Calculated properties

bulk InF3 in R-3c, etch reaction InF3(s) + Hhfac(g) → InF2(hfac)(g) + HF(g) by HSE06-D3(BJ)//r²SCAN+rVV10 (remark: only r2SCAN+rVV10 has a lab check's verdict) → energy of the overall reaction per atom removed 2.53 eV
amorphous Ga-Zn mixed oxide with a molar Ga-to-Zn ratio of 5:1, O atom (bonded to 2 Ga and 1 Zn; 3.45 Å from the defect) at an O vacancy (charge +2; the missing O was bonded to 2 Ga and 1 Zn; nearest metals Ga at 2.0 Å, Zn at 2.4 Å, Ga at 2.9 Å, Ga at 3.0 Å and Ga at 3.1 Å) by r²SCAN (remark: not checked against measurements; a learned potential made the glass; includes a lasting rearrangement of the glass; without the cell's charged background, about 0.2 eV higher per unit of positive charge; with the core hole its sign may differ) → O 1s XPS binding energy shift (initial-state approximation) referenced to the mean of all O sites in the defect-free film -0.22 eV, initial-state O 1s core-level binding energy shift relative to the same atom in the defect-free structure 0.07 eV
the reaction Ir(EtCp)(chd)* → Ir(cyclo[C(CHCH3)CHCHCHCH])(chd)* + H* on Ir(111) precovered with 1.2 (EtCp) per nm², 1.61 nm² cell, chd: 1,3-cyclohexadiene by RPBE//rev-vdW-DF2 (remark: any barrier to entering the layer is left out) → transition-state energy relative to the gas-phase reactant 1.86 eV
non-crystalline HfO2 carrying 6.7 OH per nm² of surface, surface Hf atom (bonded to 6 O, and to F of the adsorbate; 3.8 Å below the adsorbate-free surface's top heavy atom) beside intact adsorbed HfF4, coverage 0.84 per nm² by r²SCAN ΔSCF on r²SCAN+rVV10 geometries (remark: its lab check passed, but had no case like this; one small patch, and a learned potential made the glass; its calibration, in a metal, may not carry over; less sure for a transition metal in a compound) → Hf 4f7/2 binding energy (referenced to the vacuum level of the adsorbate-free surface, calibrated to one measured line) 20.47 eV
amorphous SiO2 with 4.1 OH per nm², reaction O-[C4H12NSi]* + AlMe3 → O-AlMe2* + [C4H12NSi]Me (AlMe3 = trimethylaluminium) at a full inhibitor layer of bis(dimethylamino)dimethylsilane (bound by SiMe2(NMe2)2 + H* → SiC4H12N* + C2H7N; 2.1 per nm²), 1.45 nm² cell, gas at 10 Pa by transition-state theory on rev-vdW-DF2//r²SCAN+rVV10 (remark: not checked against measurements; one patch of a glass that a learned potential made; the slab has a lower form; with estimated vibrations) → log10(k/s⁻¹) from the adsorbed state at 250 °C -5.2
gas-phase electron-impact dissociative ionization HfBr + e⁻ → Br⁺ + Hf + 2e⁻ by CCSD(T)//ωB97X-D3(BJ) (remark: not checked against measurements; includes a large, rough spin-orbit shift; an atom's spin-orbit lowering may be too small) → reaction threshold energy from thermochemistry at 0 K 16.05 eV
antipolar orthorhombic (Pbca) Hf0.5Zr0.5O2 with Ti on 6.25% of the cation sites, clamped to the polar phase's (001) plane at +2% biaxial strain, in its own lowest orientation, one quasi-random Hf15Zr15Ti2O64 cell by r²SCAN+rVV10 → cell volume normalised by the number of cation sites 33.63 Å3, mean of the two in-plane normal stresses (positive in tension) 7.8 GPa
homogeneous gas reaction Si2H6 + Br → SiH3SiH2 + HBr (abstraction by Br) by PBE0-D3(BJ)//ωB97X-D3(BJ) → enthalpy of reaction at 298 K -3.0 kJ/mol